Computed values

Within r2SCAN meta-GGA, trigonal Ba2H3I [P-3m1] is found to have a magnetic moment per atom of 0.00 μB/atom.